{"formula": "C11H11ClN2O3", "sg": "P-1", "xc": "r²SCAN+rVV10", "avg. Bader vol. (C) [Å3]": 8.9, "avg. Bader vol. (H) [Å3]": 6.0, "avg. Bader vol. (O) [Å3]": 13.4, "avg. Bader vol. (N) [Å3]": 14.8, "avg. Bader vol. (Cl) [Å3]": 29.8}
{"formula": "RbK2Br3", "sg": "Immm, No. 71", "xc": "r²SCAN+rVV10", "E above hull [meV/atom]": 5, "cohesive energy E_c [eV per atom]": 3.16, "density [g cm⁻³]": 3.04}
{"formula": "CaB2C2", "sg": "I4/mcm, No. 140", "xc": "r²SCAN shifted to the HSE06 gap", "theoretical absorption onset energy minus bandgap [eV]": 0.96, "direct absorption edge (α = 10 μm⁻¹) [eV]": 1.99, "linear absorption coefficient (direct transitions, 589 nm) [per μm]": 55, "ideal solar cell efficiency η (thickness L = 0.5 μm, direct absorption) [%]": 10.5}
{"formula": "La5Ag4Au", "sg": "P4/mmm, No. 123", "xc": "DFT-r2SCAN", "formation energy [eV per atom]": -0.38}
{"formula": "KPbInF6", "sg": "Imma, No. 74", "xc": "r²SCAN shifted to the HSE06 gap", "RI at 589 nm (along a)": 1.58, "index of refraction along b at a wavelength of 589 nm": 1.55, "n_c(589 nm)": 1.57}
{"formula": "NaBa4Ge3S10Cl", "sg": "P63, No. 173", "xc": "r²SCAN+rVV10", "effective mass of electrons in the (001) plane [m₀]": 0.70, "electron effective mass m_e* along the c direction [m₀]": 0.38}
{"formula": "Tl2AgUS4", "sg": "P2/m, No. 10", "xc": "r²SCAN+rVV10", "saturation magnetic polarisation J_s [T]": 0.060}
{"formula": "Sc2W2C3", "sg": "C2/m, No. 12", "xc": "DFT-r2SCAN", "C44 [GPa]": 138, "C55 [GPa]": 128, "C66 [GPa]": 147, "C15 [GPa]": 82.3, "C25 [GPa]": 25.6, "C35 [GPa]": 69.7}